Relaxed structures from a DFT study of interstitial H in amorphous In-W oxide (In:W = 5:1)

They can include metastable forms and reference structures, such as a clean host or a free molecule. Learned potentials proposed many of the starting structures, and made any amorphous part.

A periodic cell (HIn50O105W10, charge +1), relaxed in HSE06:
166
Lattice="13.1291 0 0 0 13.1291 0 0 0 13.1291" pbc="T T T"
O 8.756 2.67 0.026
In 9.747 4.806 0.02
O 10.766 6.754 0.025
O 8.084 5.949 0.143
H 7.834 2.73 0.311
In 9.343 8.321 0.303
In 3.637 9.653 0.36
O 0.304 12.114 0.457
O 3.34 1.173 0.594
In 9.279 11.64 0.943
O 5.286 5.242 1.188
W 12.756 3.731 1.285
O 12.895 5.482 1.306
O 5.536 9.515 1.286
O 12.145 1.48 1.39
In 12.253 7.548 1.433
O 3.179 11.44 1.357
In 9.977 1.682 1.526
O 6.045 1.822 1.47
O 1.481 3.224 1.476
O 10.853 3.761 1.463
O 8.082 0.236 1.755
O 8.002 8.001 1.824
In 7.102 6.09 1.974
O 10.744 8.745 2.109
O 2.548 8.747 2.221
O 8.006 10.51 2.21
O 10.723 11.977 2.435
In 5.545 3.599 2.467
W 6.719 9.268 2.526
In 3.358 0.788 2.627
In 12.634 12.927 2.616
O 2.292 5.914 2.706
O 7.639 4.298 2.845
In 1.923 10.912 2.854
O 5.184 12.839 2.879
W 6.757 0.52 2.968
O 1.614 13.039 3.086
O 6.111 7.542 3.175
O 0.232 7.834 3.158
O 3.708 2.673 3.349
O 12.993 3.56 3.308
O 9.753 2.024 3.546
In 1.984 3.895 3.501
W 2.015 7.497 3.458
In 11.094 10.157 3.532
O 13.069 11.004 3.532
O 6.602 2.021 3.914
O 6.04 10.111 3.989
O 5.112 4.826 4.061
O 7.595 12.724 4.333
In 11.559 2.721 4.51
O 11.803 0.583 4.645
In 8.232 3.321 4.62
O 3.505 7.517 4.606
O 2.169 9.807 4.621
O 8.318 8.723 4.785
In 5.473 6.72 4.921
O 9.737 11.13 5.007
In 9.72 0.158 5.132
O 1.206 6.864 5.171
O 10.438 6.984 5.178
In 7.606 10.77 5.165
O 2.494 4.042 5.549
O 10.149 4.045 5.52
O 7.744 6.126 5.472
O 11.975 9.325 5.482
In 4.584 3.493 5.553
In 0.578 10.602 5.666
In 12.463 7.328 5.91
W 8.922 7.53 5.931
In 3.739 9.476 5.91
O 4.178 1.308 6.02
O 8.818 1.784 5.977
O 1.722 12.649 6.002
O 12.794 2.58 6.221
O 5.486 8.512 6.209
O 4.044 11.595 6.218
O 6.561 3.401 6.298
In 13.062 0.561 6.474
In 2.741 6.183 6.528
O 12.23 5.312 6.628
O 4.777 5.589 6.577
O 12.4 11.743 6.717
W 3.321 0.001 6.84
In 10.646 10.612 6.869
W 10.654 4.689 7.19
O 9.633 8.749 7.177
O 7.336 10.576 7.151
In 1.202 3.399 7.301
In 6.86 5.315 7.298
O 2.778 8.161 7.257
O 9.717 12.643 7.381
In 7.669 2.099 7.641
O 7.69 7.345 7.604
O 1.976 1.411 7.672
O 10.032 6.269 7.714
O 1.321 10.248 7.691
O 8.591 4.128 7.857
O 0.163 7.777 7.875
O 1.709 5.205 7.971
In 6.36 8.957 7.988
O 6.874 0.323 8.202
O 11.138 3.613 8.51
O 12.549 0.473 8.572
In 8.08 11.818 8.634
O 3.888 12.866 8.554
W 1.511 8.624 8.681
O 11.126 10.547 8.849
In 12.982 11.389 8.972
In 10.56 0.678 9.065
O 5.985 5.026 9.087
In 9.216 7.871 9.178
O 5.526 2.394 9.433
O 3.333 9.526 9.384
O 8.894 2.011 9.575
O 0.753 3.168 9.589
In 1.172 1.141 9.676
In 5.631 0.27 9.847
O 3.531 4.236 9.842
O 2.261 7.253 9.787
O 8.334 9.82 9.838
O 6.266 11.266 9.844
O 6.027 8.385 9.891
O 1.491 12.261 9.86
In 8.656 4.141 9.983
In 1.688 5.203 10.091
O 0.575 9.419 10.069
O 8.508 6.226 10.167
In 3.317 11.349 10.221
O 9.353 12.478 10.245
W 5.221 3.923 10.299
In 12.055 3.55 10.601
O 12.818 5.568 10.571
In 4.1 7.987 10.646
O 10.62 8.383 10.597
In 10.278 10.539 10.768
O 11.383 1.524 10.914
W 6.786 10.009 11.227
O 12.115 11.627 11.188
O 6.924 4.094 11.262
O 10.252 4.261 11.277
O 4.992 6.038 11.312
In 12.015 7.188 11.408
O 4.115 12.958 11.37
In 8.824 1.043 11.517
In 7.01 6.407 11.507
O 6.794 0.78 11.551
O 1.275 1.18 11.848
O 5.043 9.902 11.77
O 4.457 3.073 11.995
O 7.547 8.461 12.048
In 0.278 10.316 12.129
O 2.331 10.689 12.073
O 2.211 4.854 12.219
In 12.207 0.339 12.437
O 7.488 11.128 12.352
In 2.332 2.842 12.644
O 3.421 7.815 12.643
In 5.241 1.284 12.749
O 12.835 3.396 12.671
O 13.002 8.425 12.809
O 10.004 10.174 12.813
In 2.3 12.665 12.878
O 10.066 0.226 13.046
In 3.809 5.831 13.05

A periodic cell (HIn50O105W10, charge +1), relaxed in r2SCAN:
166
Lattice="13.1291 0 0 0 13.1291 0 0 0 13.1291" pbc="T T T"
O 8.714 2.665 0.004
O 10.618 6.701 0.094
In 9.384 8.447 0.36
In 3.593 9.582 0.395
O 0.326 12.046 0.497
O 3.258 1.173 0.563
In 9.171 11.714 0.975
O 5.255 5.095 1.21
O 12.911 5.496 1.224
W 12.77 3.724 1.267
O 5.524 9.372 1.302
O 12.167 1.512 1.39
In 9.951 1.744 1.448
O 3.192 11.394 1.361
O 1.476 3.253 1.501
O 10.853 3.798 1.508
In 12.221 7.5 1.497
O 5.912 1.879 1.578
O 7.938 0.241 1.683
O 7.986 7.809 1.737
In 7.051 5.987 1.968
O 10.72 8.756 2.121
O 2.348 8.727 2.151
O 8.071 10.322 2.163
In 3.277 0.79 2.547
W 6.722 9.148 2.543
O 10.524 12.127 2.636
In 12.608 12.949 2.615
In 5.415 3.581 2.665
O 2.287 5.89 2.711
In 1.831 10.897 2.792
W 6.634 0.52 2.945
O 7.54 4.236 2.913
O 5.076 12.815 2.92
O 1.569 13.008 3.133
O 6.119 7.443 3.214
O 12.966 3.62 3.327
O 0.125 7.721 3.295
O 3.611 2.63 3.445
O 9.725 1.998 3.48
W 1.988 7.476 3.476
O 12.967 10.991 3.494
In 1.937 3.902 3.584
In 10.996 10.157 3.572
O 6.01 10.079 3.938
O 6.513 1.967 4.019
O 4.962 4.824 4.212
O 7.547 12.652 4.227
In 11.534 2.736 4.506
O 3.543 7.577 4.505
O 11.843 0.596 4.593
O 2.088 9.746 4.575
In 9.714 0.096 4.664
In 8.212 3.236 4.651
O 8.212 8.716 4.737
In 5.447 6.701 5.011
O 9.641 11.091 5.028
O 10.35 6.995 5.111
O 1.27 6.807 5.197
In 7.497 10.772 5.215
O 10.096 4.017 5.483
O 7.67 6.114 5.473
O 11.909 9.32 5.472
In 0.522 10.592 5.636
In 4.548 3.408 5.69
O 2.464 4.024 5.657
In 12.447 7.311 5.753
O 8.845 1.607 5.889
W 8.851 7.536 5.898
In 3.681 9.439 5.881
O 4.194 1.284 6.027
O 1.688 12.568 6.001
O 4.057 11.543 6.122
O 12.739 2.562 6.229
O 5.468 8.502 6.215
O 6.574 3.337 6.373
O 12.199 5.303 6.43
In 13.053 0.542 6.463
In 2.711 6.081 6.613
O 4.777 5.549 6.739
O 12.353 11.729 6.735
W 3.321 13.065 6.796
In 10.558 10.667 6.895
O 9.54 8.791 7.127
W 10.652 4.709 7.156
O 2.764 8.079 7.228
O 7.211 10.585 7.202
In 6.867 5.263 7.33
In 1.118 3.366 7.35
O 9.613 12.559 7.486
O 1.945 1.382 7.633
In 7.743 1.954 7.59
O 7.68 7.306 7.645
O 1.326 10.188 7.641
O 10.13 6.334 7.706
O 8.694 4.162 7.767
O 0.101 7.742 7.809
O 1.534 5.207 8.016
In 6.322 8.915 8.024
O 6.778 0.326 8.348
O 11.242 3.671 8.471
O 3.872 12.804 8.485
O 12.545 0.465 8.58
W 1.455 8.566 8.627
In 8.001 11.811 8.711
O 11.105 10.404 8.859
In 10.544 0.622 9
In 12.938 11.329 8.963
In 9.341 7.925 9.128
O 6.38 4.955 9.301
O 3.392 9.44 9.292
O 8.93 2.043 9.453
O 5.384 2.4 9.464
O 0.785 3.117 9.636
In 1.218 1.066 9.655
O 3.588 4.406 9.693
O 2.217 7.211 9.784
O 1.472 12.175 9.781
In 8.616 4.169 9.916
O 6.01 8.288 9.94
O 8.293 9.821 9.873
O 6.205 11.253 9.937
O 0.573 9.38 10.042
In 5.592 0.314 10.076
In 1.632 5.174 10.122
In 3.294 11.259 10.116
O 8.681 6.271 10.213
W 5.163 3.934 10.331
O 9.358 12.47 10.289
In 12.036 3.492 10.578
O 12.768 5.528 10.618
In 4.009 7.97 10.681
O 10.586 8.415 10.71
In 10.274 10.577 10.805
O 11.28 1.488 10.931
In 6.96 6.703 11.145
O 10.227 4.228 11.219
O 12.144 11.617 11.166
O 3.967 12.839 11.236
O 5.024 6.01 11.319
W 6.771 10.048 11.306
O 6.973 3.915 11.416
In 9.05 1.124 11.492
In 11.921 7.115 11.48
O 6.971 0.837 11.576
O 1.211 1.1 11.818
O 5.035 9.795 11.827
O 4.589 3.206 12.004
O 2.331 10.579 12.047
O 7.6 8.499 12.102
O 2.238 4.724 12.177
In 0.267 10.279 12.161
In 12.274 0.315 12.447
O 7.445 11.168 12.454
H 7.34 4.843 12.614
In 2.354 2.725 12.682
O 12.802 3.352 12.651
O 3.363 7.72 12.677
In 6.505 2.368 12.825
O 12.922 8.382 12.85
In 2.44 12.611 12.803
O 10.04 10.286 12.872
O 10.143 0.191 13.101
In 9.732 4.706 13.116
O 7.804 5.611 13.087
In 3.809 5.741 13.054

A periodic cell (HIn50O105W10, charge +1), relaxed in HSE06:
166
Lattice="13.1291 0 0 0 13.1291 0 0 0 13.1291" pbc="T T T"
O 10.614 6.724 0.076
In 9.382 8.461 0.401
In 3.597 9.565 0.385
O 0.32 12.077 0.478
O 3.235 1.166 0.561
In 9.194 11.716 0.978
O 5.244 5.128 1.238
O 12.893 5.49 1.237
W 12.766 3.727 1.26
O 5.516 9.36 1.322
O 3.168 11.357 1.347
O 12.17 1.52 1.394
In 9.97 1.769 1.424
O 1.458 3.259 1.487
O 10.847 3.808 1.485
In 12.222 7.5 1.479
O 5.935 1.898 1.572
O 7.927 0.222 1.67
O 7.983 7.792 1.742
In 7.05 5.981 1.983
O 10.742 8.762 2.129
O 8.077 10.291 2.109
O 2.438 8.703 2.197
In 3.276 0.815 2.541
W 6.729 9.143 2.534
O 10.545 12.109 2.633
In 12.632 12.95 2.6
In 5.42 3.588 2.661
O 2.277 5.884 2.752
In 1.872 10.9 2.83
W 6.635 0.512 2.925
O 7.543 4.239 2.923
O 5.07 12.836 2.888
O 1.591 13.005 3.118
O 6.14 7.452 3.231
O 0.167 7.746 3.232
O 12.964 3.61 3.317
O 3.603 2.653 3.407
O 9.739 1.995 3.453
W 1.989 7.472 3.488
O 12.994 11.001 3.488
In 1.927 3.899 3.579
In 11.036 10.155 3.58
O 6.067 10.087 3.926
O 6.526 1.947 3.997
O 5.011 4.814 4.224
O 7.546 12.638 4.192
In 11.546 2.729 4.499
In 9.724 0.092 4.597
O 11.843 0.603 4.576
In 8.216 3.208 4.632
O 3.514 7.536 4.576
O 2.095 9.76 4.599
O 8.233 8.72 4.784
In 5.444 6.712 5.014
O 9.66 11.106 5.025
O 10.355 7.006 5.124
O 1.227 6.84 5.204
In 7.526 10.78 5.218
O 10.102 3.98 5.486
O 7.681 6.131 5.496
O 11.926 9.317 5.465
O 2.477 4.035 5.636
In 0.52 10.595 5.646
In 4.56 3.43 5.701
In 12.433 7.319 5.815
O 8.841 1.573 5.852
W 8.867 7.533 5.924
In 3.66 9.442 5.923
O 4.165 1.301 6.039
O 1.667 12.591 6.025
O 4.014 11.56 6.126
O 12.772 2.558 6.208
O 5.442 8.514 6.233
O 6.587 3.32 6.367
O 12.168 5.313 6.446
In 13.028 0.542 6.459
In 2.706 6.102 6.587
O 4.781 5.553 6.728
O 12.339 11.732 6.716
W 3.302 13.082 6.805
In 10.544 10.686 6.906
W 10.628 4.702 7.148
O 9.556 8.793 7.149
O 7.216 10.598 7.198
In 1.141 3.362 7.333
In 6.872 5.248 7.318
O 2.746 8.083 7.252
O 9.595 12.554 7.523
In 7.775 1.93 7.566
O 7.676 7.314 7.647
O 1.948 1.395 7.655
O 10.08 6.325 7.668
O 1.295 10.175 7.65
O 8.696 4.145 7.761
O 0.101 7.731 7.848
O 1.582 5.185 8.003
In 6.346 8.921 8.012
O 6.785 0.353 8.383
O 11.233 3.694 8.46
O 3.852 12.796 8.477
O 12.527 0.466 8.566
W 1.448 8.561 8.652
In 7.987 11.82 8.722
O 11.109 10.449 8.859
In 10.54 0.593 9.026
In 12.94 11.329 8.953
In 9.323 7.909 9.128
O 6.381 4.835 9.258
O 3.351 9.446 9.319
O 8.943 2.033 9.449
O 5.27 2.35 9.558
O 0.757 3.13 9.624
In 1.183 1.083 9.65
O 3.598 4.43 9.735
O 2.211 7.21 9.792
O 1.445 12.197 9.776
In 8.591 4.152 9.911
O 6.002 8.298 9.924
O 8.29 9.813 9.874
O 6.218 11.251 9.938
O 0.571 9.378 10.049
In 5.593 0.291 10.106
In 1.624 5.17 10.112
In 3.246 11.268 10.113
O 8.629 6.258 10.182
O 9.354 12.46 10.309
W 5.157 3.919 10.351
In 12.023 3.508 10.572
O 12.773 5.539 10.636
In 4.013 7.974 10.67
O 10.608 8.407 10.652
In 10.273 10.561 10.798
O 11.287 1.491 10.934
O 10.213 4.246 11.194
In 6.967 6.731 11.168
O 12.134 11.606 11.178
O 3.969 12.799 11.244
O 5.057 6.013 11.297
W 6.772 10.043 11.3
O 6.969 3.909 11.414
In 9.047 1.112 11.494
In 11.924 7.134 11.47
O 6.976 0.84 11.584
O 1.221 1.116 11.803
O 5.051 9.781 11.832
O 4.604 3.252 12.056
O 7.609 8.505 12.101
O 2.315 10.58 12.053
O 2.249 4.717 12.173
In 0.264 10.291 12.164
In 12.273 0.314 12.433
O 7.43 11.158 12.438
H 7.349 4.842 12.618
In 2.356 2.725 12.684
O 12.775 3.37 12.653
O 3.397 7.706 12.662
In 6.521 2.37 12.821
O 12.908 8.4 12.842
In 2.438 12.606 12.808
O 10.018 10.278 12.861
In 3.841 5.72 13.015
O 10.149 0.197 13.108
O 8.73 2.659 13.111
In 9.743 4.718 13.092
O 7.812 5.595 13.096

A periodic cell (HIn50O105W10, charge +1), relaxed in r2SCAN:
166
Lattice="13.1291 0 0 0 13.1291 0 0 0 13.1291" pbc="T T T"
O 10.176 0.165 0.004
O 7.958 5.81 0.076
O 10.7 6.719 0.092
In 9.359 8.368 0.366
In 3.593 9.537 0.393
O 3.271 1.165 0.549
O 0.356 12.017 0.512
In 9.182 11.675 0.994
O 5.373 4.974 1.11
O 12.937 5.499 1.238
W 12.779 3.736 1.273
O 5.518 9.39 1.314
O 12.182 1.49 1.392
O 3.199 11.362 1.354
In 9.976 1.738 1.458
O 5.986 1.912 1.525
O 1.49 3.243 1.511
O 10.866 3.789 1.473
In 12.24 7.526 1.487
O 7.994 0.254 1.656
O 8.018 7.908 1.865
In 7.111 6.014 1.961
O 2.288 8.714 2.116
O 10.731 8.775 2.118
O 7.986 10.424 2.236
In 3.281 0.777 2.534
W 6.696 9.179 2.579
In 12.612 12.95 2.643
In 5.444 3.572 2.69
O 2.29 5.881 2.694
O 10.52 12.128 2.66
In 1.805 10.883 2.759
O 5.105 12.82 2.826
W 6.66 0.527 2.886
O 7.54 4.257 2.953
O 1.577 12.995 3.123
O 6.077 7.43 3.176
O 12.974 3.61 3.328
O 0.103 7.702 3.316
O 3.632 2.604 3.443
O 9.737 2.004 3.48
W 1.982 7.463 3.458
O 12.957 10.992 3.502
In 1.962 3.89 3.571
In 10.988 10.148 3.594
O 6.52 1.954 3.989
O 5.948 10.054 4.006
O 4.877 4.836 4.173
O 7.54 12.652 4.192
In 11.542 2.733 4.512
O 3.545 7.603 4.451
In 9.709 0.082 4.629
O 11.845 0.596 4.603
O 2.079 9.751 4.556
In 8.216 3.219 4.651
O 8.193 8.741 4.759
In 5.435 6.694 4.979
O 9.627 11.094 5.05
O 10.347 7.021 5.111
O 1.285 6.785 5.181
In 7.469 10.793 5.234
O 7.667 6.13 5.449
O 10.097 4.015 5.477
O 11.908 9.327 5.48
In 0.526 10.594 5.637
In 4.535 3.417 5.68
O 2.444 3.995 5.655
In 12.457 7.318 5.708
In 3.703 9.44 5.818
O 8.853 1.584 5.881
W 8.843 7.554 5.905
O 4.172 1.283 6.03
O 1.665 12.581 5.973
O 4.043 11.554 6.083
O 5.443 8.46 6.229
O 12.695 2.567 6.271
O 6.569 3.327 6.329
O 12.201 5.321 6.428
In 13.027 0.542 6.483
In 2.704 6.067 6.611
O 4.76 5.529 6.694
O 12.35 11.72 6.745
W 3.293 13.057 6.77
In 10.549 10.663 6.912
W 10.661 4.715 7.139
O 2.758 8.083 7.182
O 9.54 8.788 7.151
O 7.17 10.568 7.223
In 6.883 5.265 7.278
In 1.116 3.354 7.357
O 9.584 12.54 7.524
O 1.922 1.362 7.636
In 7.754 1.956 7.578
O 7.662 7.316 7.625
O 1.348 10.198 7.641
O 8.666 4.113 7.749
O 10.07 6.31 7.681
O 0.119 7.745 7.784
O 1.509 5.207 8.005
In 6.256 8.891 8.048
O 6.787 0.33 8.352
O 11.213 3.714 8.501
O 3.835 12.763 8.468
O 12.531 0.45 8.596
W 1.484 8.55 8.6
In 7.983 11.789 8.738
O 11.089 10.443 8.884
In 10.534 0.576 9.025
In 12.944 11.303 8.967
O 6.228 4.971 9.168
In 9.252 7.924 9.153
O 3.45 9.398 9.262
O 8.929 2.026 9.489
O 5.373 2.359 9.455
O 0.775 3.103 9.631
In 1.201 1.051 9.664
O 3.523 4.333 9.657
O 2.248 7.202 9.764
O 1.459 12.16 9.807
In 5.443 0.239 9.94
In 8.708 4.18 9.875
O 8.301 9.837 9.902
O 6.196 11.251 9.943
O 6.076 8.268 9.981
O 0.603 9.376 10.023
In 1.627 5.178 10.117
In 3.248 11.183 10.136
W 5.142 3.951 10.245
O 8.623 6.25 10.185
O 9.329 12.484 10.351
In 12.057 3.498 10.6
O 12.775 5.536 10.613
H 7.045 1.813 10.694
In 4.076 7.921 10.668
O 10.57 8.399 10.689
In 10.263 10.565 10.834
O 11.309 1.479 10.954
O 7.016 3.969 11.237
O 10.252 4.216 11.245
O 12.134 11.609 11.193
O 3.953 12.783 11.228
O 5.026 5.967 11.271
W 6.765 10.012 11.315
O 6.945 1.149 11.404
In 7.03 6.509 11.402
In 9.169 1.151 11.547
In 11.939 7.137 11.463
O 1.22 1.078 11.824
O 5.022 9.789 11.82
O 4.628 3.275 11.983
O 7.585 8.482 12.131
O 2.334 10.545 12.053
O 2.236 4.71 12.172
In 0.272 10.275 12.161
O 7.43 11.166 12.447
In 12.312 0.301 12.476
In 2.348 2.716 12.686
O 12.847 3.344 12.659
O 3.442 7.664 12.68
O 12.968 8.379 12.837
In 2.456 12.587 12.814
In 6.567 2.778 12.9
O 10.008 10.234 12.891
In 3.859 5.663 13.024
O 8.737 2.658 13.121
In 9.694 4.748 13.119

A periodic cell (HIn50O105W10, charge +1), relaxed in HSE06:
166
Lattice="13.1291 0 0 0 13.1291 0 0 0 13.1291" pbc="T T T"
O 10.193 0.17 0.009
O 7.947 5.747 0.105
O 10.68 6.742 0.075
In 9.364 8.402 0.394
In 3.591 9.513 0.376
O 3.241 1.163 0.55
O 0.346 12.05 0.5
In 9.207 11.685 0.995
O 5.317 5.09 1.192
O 12.909 5.49 1.247
W 12.769 3.736 1.269
O 5.503 9.373 1.326
O 3.18 11.322 1.34
O 12.188 1.501 1.4
In 9.997 1.751 1.441
O 6.001 1.939 1.519
O 1.466 3.247 1.505
O 10.857 3.794 1.455
In 12.231 7.521 1.474
O 7.978 0.246 1.635
O 8.011 7.895 1.846
In 7.108 6.017 1.986
O 10.75 8.786 2.122
O 2.38 8.69 2.162
O 7.998 10.397 2.166
In 3.283 0.816 2.534
W 6.704 9.182 2.557
In 12.641 12.949 2.624
In 5.446 3.6 2.666
O 2.271 5.874 2.743
O 10.545 12.114 2.652
In 1.858 10.886 2.805
O 5.099 12.853 2.8
W 6.663 0.525 2.87
O 7.546 4.261 2.957
O 1.606 12.995 3.109
O 6.117 7.458 3.212
O 12.966 3.607 3.32
O 0.142 7.727 3.257
O 3.627 2.642 3.407
O 9.749 2.001 3.456
W 1.979 7.46 3.473
O 12.99 11.002 3.495
In 1.942 3.89 3.571
In 11.031 10.149 3.596
O 6.532 1.942 3.962
O 6.016 10.081 3.977
O 4.954 4.829 4.196
O 7.546 12.644 4.153
In 11.55 2.73 4.506
O 3.511 7.564 4.527
In 9.723 0.084 4.578
O 11.847 0.604 4.582
In 8.219 3.204 4.63
O 2.085 9.766 4.584
O 8.23 8.745 4.804
In 5.43 6.716 4.986
O 9.65 11.111 5.041
O 10.358 7.024 5.134
O 1.24 6.819 5.195
In 7.506 10.801 5.225
O 10.105 3.981 5.482
O 7.682 6.147 5.472
O 11.923 9.322 5.472
O 2.463 4.007 5.634
In 0.519 10.594 5.648
In 4.551 3.436 5.681
O 8.845 1.56 5.843
In 12.443 7.323 5.785
W 8.863 7.55 5.931
In 3.663 9.441 5.882
O 4.146 1.293 6.036
O 1.646 12.603 6.003
O 3.995 11.568 6.104
O 12.741 2.558 6.239
O 5.424 8.497 6.231
O 6.582 3.316 6.32
O 12.173 5.321 6.448
In 13.003 0.538 6.47
In 2.7 6.087 6.588
O 4.765 5.55 6.691
O 12.329 11.723 6.724
W 3.275 13.077 6.788
In 10.53 10.677 6.919
W 10.638 4.706 7.138
O 2.739 8.081 7.219
O 9.557 8.784 7.177
O 7.194 10.602 7.206
In 1.14 3.348 7.339
In 6.883 5.257 7.266
In 7.784 1.944 7.549
O 9.569 12.543 7.545
O 7.659 7.323 7.627
O 1.306 10.176 7.647
O 1.938 1.378 7.664
O 8.675 4.1 7.737
O 10.036 6.296 7.665
O 0.114 7.725 7.832
O 1.563 5.179 7.997
In 6.299 8.918 8.015
O 6.792 0.376 8.392
O 11.209 3.72 8.486
O 3.824 12.763 8.47
O 12.516 0.458 8.574
W 1.468 8.54 8.638
In 7.971 11.816 8.746
O 11.091 10.489 8.881
In 10.534 0.558 9.03
In 12.945 11.301 8.951
O 6.261 4.785 9.121
In 9.226 7.91 9.165
O 3.379 9.404 9.297
O 8.944 2.018 9.48
O 5.224 2.293 9.589
O 0.749 3.116 9.626
In 1.165 1.07 9.659
O 3.549 4.386 9.716
O 2.236 7.197 9.776
O 1.431 12.184 9.786
In 8.67 4.164 9.866
O 6.051 8.322 9.935
O 8.302 9.834 9.89
O 6.211 11.256 9.935
In 5.419 0.198 9.952
O 0.588 9.374 10.032
In 1.618 5.171 10.11
In 3.183 11.185 10.149
O 8.562 6.235 10.16
W 5.142 3.924 10.283
O 9.339 12.481 10.355
In 12.041 3.519 10.594
O 12.778 5.548 10.633
In 4.088 7.922 10.643
O 10.584 8.395 10.641
H 7.075 1.74 10.66
In 10.261 10.555 10.819
O 11.32 1.484 10.951
O 7.016 3.929 11.243
O 10.233 4.235 11.219
O 5.082 5.979 11.24
O 12.126 11.6 11.205
O 3.943 12.735 11.246
W 6.761 9.996 11.291
O 6.972 1.108 11.392
In 9.195 1.141 11.539
In 7.06 6.5 11.469
In 11.933 7.152 11.457
O 1.223 1.089 11.811
O 5.035 9.778 11.82
O 4.657 3.336 12.061
O 7.592 8.472 12.111
O 2.303 10.545 12.065
O 2.245 4.695 12.168
In 0.254 10.286 12.178
O 7.419 11.138 12.415
In 12.317 0.302 12.46
O 3.463 7.653 12.642
In 2.329 2.716 12.695
O 12.82 3.36 12.663
O 12.942 8.393 12.835
In 2.452 12.579 12.831
In 6.601 2.699 12.87
O 9.996 10.242 12.875
In 3.888 5.649 12.974
O 8.762 2.632 13.094
In 9.704 4.749 13.101

A periodic cell (HIn50O105W10, charge -1), relaxed in r2SCAN:
166
Lattice="13.1291 0 0 0 13.1291 0 0 0 13.1291" pbc="T T T"
O 10.129 0.223 0.004
O 8.744 2.737 0.014
O 8.051 5.92 0.038
O 10.782 6.657 0.097
In 9.431 8.38 0.214
In 3.558 9.514 0.343
O 3.267 1.151 0.542
O 0.297 12.038 0.511
In 9.123 11.759 1.071
O 5.389 5.128 1.157
W 12.804 3.718 1.287
O 13.019 5.467 1.264
O 5.487 9.382 1.287
O 3.179 11.328 1.335
O 12.176 1.489 1.433
In 9.971 1.79 1.442
In 12.27 7.493 1.44
O 1.506 3.187 1.537
O 10.899 3.811 1.496
O 5.938 1.947 1.565
O 7.953 0.317 1.688
O 8.034 8.016 1.762
In 7.199 6.066 1.919
O 2.286 8.703 2.109
O 10.78 8.765 2.082
O 7.918 10.518 2.318
In 3.262 0.846 2.535
W 6.684 9.191 2.539
In 12.618 12.917 2.626
In 5.468 3.66 2.655
O 2.338 5.865 2.689
O 10.516 12.129 2.702
In 1.85 10.877 2.804
W 6.618 0.56 2.921
O 7.576 4.28 2.917
O 5.057 12.854 2.865
O 1.591 12.997 3.112
O 6.173 7.431 3.187
O 0.129 7.653 3.306
O 13 3.608 3.357
O 9.749 1.979 3.471
O 3.655 2.654 3.451
W 2.021 7.446 3.452
O 12.978 10.98 3.503
In 1.97 3.913 3.593
In 11.004 10.11 3.587
O 6.507 1.989 4.011
O 5.905 10.009 3.997
O 4.911 4.856 4.194
O 7.509 12.662 4.204
O 3.599 7.627 4.407
In 11.573 2.67 4.485
In 9.711 0.056 4.618
O 11.864 0.548 4.625
In 8.232 3.224 4.631
O 2.085 9.733 4.581
O 8.206 8.711 4.788
In 5.479 6.714 4.987
O 10.397 7.058 5.012
O 9.637 11.073 5.061
O 1.348 6.754 5.169
In 7.479 10.753 5.165
O 10.135 3.961 5.404
O 7.745 6.057 5.368
O 11.922 9.312 5.465
In 12.489 7.291 5.631
In 4.551 3.404 5.664
O 2.453 3.984 5.676
In 0.515 10.58 5.662
In 3.737 9.429 5.829
O 8.852 1.556 5.862
W 8.892 7.484 5.884
O 4.144 1.288 6.05
O 1.625 12.545 5.98
O 4.024 11.552 6.056
O 5.477 8.459 6.246
O 12.645 2.538 6.305
O 6.588 3.316 6.298
O 12.217 5.299 6.363
In 12.999 0.502 6.531
O 4.787 5.528 6.705
In 2.728 6.056 6.659
O 12.315 11.663 6.824
W 3.271 13.04 6.774
In 10.499 10.626 6.963
W 10.681 4.656 7.069
In 6.925 5.242 7.241
O 2.789 8.077 7.185
O 9.534 8.738 7.171
O 7.206 10.606 7.168
In 1.089 3.334 7.363
O 9.989 6.244 7.442
O 7.656 7.235 7.53
O 1.863 1.333 7.623
In 7.773 1.956 7.57
O 9.601 12.525 7.568
O 8.723 4.045 7.687
O 0.169 7.729 7.693
O 1.334 10.196 7.652
O 1.508 5.175 8.02
In 6.447 8.873 8.018
O 6.761 0.402 8.421
O 11.261 3.77 8.504
O 3.788 12.744 8.451
O 12.501 0.419 8.635
W 1.468 8.556 8.595
In 7.932 11.824 8.721
O 11.011 10.277 8.968
In 12.866 11.253 9.019
In 10.514 0.611 9.069
O 6.361 4.607 9.082
In 9.584 7.932 9.227
O 3.328 9.415 9.293
H 11.346 7.272 9.384
O 8.939 2.039 9.478
O 5.069 2.26 9.628
O 0.785 3.076 9.646
In 1.193 1.017 9.675
O 3.596 4.493 9.673
O 2.222 7.192 9.742
In 8.633 4.175 9.849
O 1.418 12.121 9.812
O 6.025 8.297 9.919
O 8.234 9.841 9.854
O 6.138 11.289 9.912
O 8.557 6.281 10.024
O 0.489 9.309 10.006
In 1.629 5.165 10.138
In 3.279 11.23 10.114
In 5.619 0.293 10.212
W 5.147 3.905 10.289
O 9.286 12.499 10.347
In 12.04 3.517 10.607
In 4.06 7.918 10.616
O 12.832 5.491 10.771
In 10.156 10.64 10.935
O 11.271 1.51 10.972
O 10.217 4.277 11.183
O 5.084 5.994 11.199
O 10.238 8.497 11.241
O 12.087 11.617 11.187
O 3.917 12.809 11.244
O 6.976 4.006 11.307
In 11.885 7.203 11.316
W 6.716 10.008 11.271
In 7.073 6.543 11.373
In 9.014 1.161 11.538
O 6.943 0.964 11.686
O 1.199 1.066 11.837
O 4.952 9.813 11.762
O 2.281 10.55 12.039
O 4.605 3.344 12.075
O 7.49 8.504 12.116
O 2.241 4.701 12.191
In 0.227 10.284 12.172
O 7.376 11.154 12.406
In 12.259 0.328 12.477
O 3.442 7.64 12.632
In 2.342 2.707 12.686
O 12.844 3.308 12.678
O 12.953 8.371 12.781
In 2.431 12.575 12.818
In 6.562 2.626 12.854
In 3.922 5.638 12.955
O 9.972 10.381 13.013
In 9.732 4.757 13.095
